Simulation summary

EtCp(ads) + O(ads) → cyclo[C(CHCH3)CHCHCHCH](ads) + OH(ads) on Ir(111) / rev-vdW-DF2 (remark: this method missed its lab check; the barrier may be too low, as DFT didn't follow the whole path) / ΔE‡ from the separately adsorbed reactants 1.06 eV
surface reaction CHCHCCH2O(ads) + O(ads) → CCHCCH2O(ads) + OH(ads) on Ru(10-11) / rev-vdW-DF2 (remark: this method missed its lab check) / ΔE‡ from the separately adsorbed reactants 1.34 eV
elementary step *AlI + *H → *Al + *HI over Mo(111) / rev-vdW-DF2 (remark: this method missed its lab check; only an estimate, as no saddle converged) / ΔE‡ from the separately adsorbed reactants 2.11 eV
the reaction W((CH3)3CN)* + O* → W(CH3C(CH2)(CH3)N)* + OH* on W(110) / RPBE//rev-vdW-DF2 (remark: a bond is so stretched that an adsorbate may be little more than its pieces; a ligand is bound by another atom than usual; the barrier may be far too high, as the path may not begin at the reactant's lowest pose) / ΔE‡ from the separately adsorbed reactants 2.24 eV
reaction AlCl* + H* → Al* + HCl* on Al-terminated γ-TiAl(110) / optB88-vdW//rev-vdW-DF2 (remark: the same calculation in rev-vdW-DF2 missed its lab check) / ΔE‡ from the separately adsorbed reactants 2.71 eV
the reaction MoO(NH)Cl4* + H* → MoO(NH)Cl3* + HCl* on Mo/N-terminated β-Mo2N(001) / r2SCAN+rVV10//rev-vdW-DF2 (remark: the same calculation in rev-vdW-DF2 missed its lab check; a much lower path may exist; only an estimate, as no saddle converged; further bonds break past the saddle) / ΔE‡ from the separately adsorbed reactants 2.47 eV
surface reaction CH3C(CH)N(ads) + O(ads) → CH3C(C)N(ads) + OH(ads) on Co(0001) / r2SCAN+rVV10//rev-vdW-DF2 (remark: the same calculation in rev-vdW-DF2 missed its lab check) / ΔE‡ from the separately adsorbed reactants 1.26 eV
reaction Mo(Cp)* + H* → Mo* + CpH* on Si-terminated hexagonal MoSi2(10-11) / RPBE//rev-vdW-DF2 (remark: only an estimate, as no saddle converged) / ΔE‡ from the separately adsorbed reactants 2.96 eV
reaction Ta(N(CH3)2)5* + H* → Ta(N(CH3)2)4* + HN(CH3)2* on Si-terminated TaSi2(10-12) / RPBE//rev-vdW-DF2 (remark: the saddle is only one stage's, and another may be higher; DFT didn't follow the whole path) / ΔE‡ from the separately adsorbed reactants 0.54 eV
the reaction Al(C2H5)2* + TiF4* → Al(C2H5)2F* + TiF3* on Al-terminated Al3Ti(110) / r2SCAN+rVV10//rev-vdW-DF2 (remark: the same calculation in rev-vdW-DF2 missed its lab check; further bonds break past the saddle) / ΔE‡ from the separately adsorbed reactants 0.67 eV
NH(ads) + O(ads) → OH(ads) + N(ads) on Si-terminated Mo5Si3(110) / RPBE//rev-vdW-DF2 / ΔE‡ from the separately adsorbed reactants 1.89 eV
surface step SiBr* + H* → HBr* + Si* over Si-terminated NbSi2(10-12) / rev-vdW-DF2 (remark: this method missed its lab check; the saddle has no imaginary mode on a rigid slab) / ΔE‡ from the separately adsorbed reactants 1.86 eV
the reaction Ni(C2H5)Cl* + H* → NiCl* + C2H6* on Al/Ni-terminated NiAl(110) / r2SCAN+rVV10//rev-vdW-DF2 (remark: the same calculation in rev-vdW-DF2 missed its lab check; the saddle is only one stage's, and another may be higher; DFT didn't follow the whole path) / ΔE‡ from the separately adsorbed reactants 0.40 eV
the reaction Cu(Cp)* + O* → Cu* + cyclo[CH(O)CHCHCHCH]* on Cu(111) / r2SCAN+rVV10//rev-vdW-DF2 (remark: the same calculation in rev-vdW-DF2 missed its lab check; the saddle is only one stage's, and another may be higher; DFT didn't follow the whole path) / ΔE‡ from the separately adsorbed reactants 1.27 eV
hydrogen-transfer step NH3* + Me-amd* → NH2* + HMe-amd* over Ni(111), HMe-amd: N,N'-dimethylacetamidine, Me-amd: N,N'-dimethylacetamidinate / RPBE//rev-vdW-DF2 / ΔE‡ from the separately adsorbed reactants 1.19 eV
adsorbed NH3 + adsorbed F → adsorbed NH2 + adsorbed HF on Si-terminated C54-TiSi2(111) / r2SCAN+rVV10//rev-vdW-DF2 (remark: the same calculation in rev-vdW-DF2 missed its lab check) / ΔE‡ from the separately adsorbed reactants 1.10 eV
surface reaction AlH3(ads) + ScCl3(ads) → AlH3Cl(ads) + ScCl2(ads) on Al/Sc-terminated Al3Sc(111) / rev-vdW-DF2 (remark: this method missed its lab check; the saddle is only one stage's, and another may be higher; DFT didn't follow the whole path; the top lies below the separated reactants or products) / ΔE‡ from the separately adsorbed reactants 0.62 eV
reaction ZrCl4* + SiH3* → ZrCl3* + SiH3Cl* on Si-terminated ZrSi2(021) (axes c < a < b) / r2SCAN+rVV10//rev-vdW-DF2 (remark: the same calculation in rev-vdW-DF2 missed its lab check; the saddle has no imaginary mode on a rigid slab) / ΔE‡ from the separately adsorbed reactants 1.00 eV